## tetragonal Ni₄ZnAl₃ (space group P4/mmm), (110)-oriented surface, d_slab = 6.1 Å
DFT-PBEsol results
WF: 4.83 eV

## rhombohedral Mo₆Cr₇ (space group R3̄m), (101̄1)-oriented surface, d_slab = 12.3 Å
HISS results
WF: 4.37 eV